Computed values

VPd6Pt2 (Fmmm) | DFT-r2SCAN | Bader partial charge averaged over V sites 1.42 e | Bader partial charge averaged over Pd sites -0.10 e | Bader partial charge averaged over Pt sites -0.42 e
NdNiSb₂ (P4/nmm) | DFT-r2SCAN | Fermi-level density of states g(EF) in the presence of SOC 0.58 per eV per atom
BiCuSnSe₃ (P2₁/m) | r2SCAN+SOC | valence-band spin splitting 0.00 meV | k-linear spin-splitting coefficient of the valence band 0.00 eV Å | conduction-band spin splitting 0.00 meV | coefficient α of the linear-in-k spin splitting in the conduction band 0.00 eV Å
TaAuAl (I4mm) | DFT-r2SCAN | average volume per atom 16 Å3/atom
Li₄YbN₂ (I4₁/amd) | DFT-r2SCAN | enthalpy of formation -0.6 eV atom⁻¹
Ba₃(CO₃)Cl₄ (Pnma) | DFT-r2SCAN | Bader partial charge averaged over Ba sites 1.64 e | Bader partial charge averaged over C sites 2.33 e | Bader partial charge averaged over O sites -1.33 e | Bader partial charge averaged over Cl sites -0.82 e
Ag₅F₈ (C2/m) | DFT-HSE06 | magnitude of the largest Ag magnetic moment within atomic spheres 0.56 μ_B | magnitude of the largest F magnetic moment within atomic spheres 0.14 μ_B
La₆PtSn₂ (P-62m) | DFT-r2SCAN | B0 49 GPa
ZrMnCo₂Ir₂Al₂ (P-4m2) | DFT-r2SCAN | unscreened Drude ħω_p 2.16 eV | lowest unscreened intraband plasma energy over electric-field directions 1.71 eV | energy of the lowest plasmon mode 18.64 eV | total solar absorptance of an opaque surface 50 % | T_vis of a 10 nm film 19 % | width of the hyperbolic region 0.00 eV
MgHgS2 (R3m) | DFT-r2SCAN | K/G 3.40 | longitudinal wave velocity 4.07 km/s | transverse speed of sound 1.87 km/s | average speed of sound 2.11 km/s | Debye temperature TD 217 K | minimum lattice thermal conductivity κ_min 0.52 W/mK
SrMg2InSn2 (P-3m1) | DFT-r2SCAN | Vzz at the Sr nucleus 0.69 ×10²¹ V/m² | quadrupole asymmetry parameter for strontium 0.00 | Sr quadrupolar coupling constant CQ (absolute value) 5.10 MHz | highest nuclear quadrupole resonance frequency of strontium 0.850 MHz | Vzz at the Mg nucleus 0.32 ×10²¹ V/m² | quadrupole asymmetry parameter for magnesium 0.00
Ba₂Pd₈P (Amm2) | DFT-r2SCAN | optical reflectivity R at 450 nm 51 % | optical reflectivity R at 550 nm 53 % | optical reflectivity R at 633 nm 52 % | optical reflectivity R at 650 nm 53 %
C₇H₁₂O₄ (C2) | r2SCAN+rVV10 | 2p-projected electron count per C site in the occupied bands 2.7 | VBM-referenced center of mass of the occupied C 2p partial DOS -4.65 eV | 1s-projected electron count per H site in the occupied bands 0.6 | VBM-referenced center of mass of the occupied H 1s partial DOS -4.67 eV | 2p-projected electron count per O site in the occupied bands 4.6 | VBM-referenced center of mass of the occupied O 2p partial DOS -3.79 eV
KAcSnBr6 (P42nm) | r2SCAN+rVV10 | convex hull distance ΔE_hull 108 meV per atom | cohesive energy per atom 3.59 eV atom⁻¹ | crystallographic density Dx 4.02 g/cm^3 | formation enthalpy with spin-orbit coupling -1.677 eV atom⁻¹
La₂O₂(SO₄) (I-42m) | DFT-r2SCAN | electron mass m* in the basal (ab) plane 3.0 m_0 | electron effective mass along the c axis 3.7 m_0
LaHfGe (I4/mmm) | DFT-r2SCAN | La local moment 0.30 μ_B | Hf local moment 0.46 μ_B | Ge local moment -0.04 μ_B